Ru₃Co₂NiAl₆ in P3̄m1, (101̄0) slab, 3.6 Å film
functional: DFT (PBEsol)
work function Φ: 4.52 eV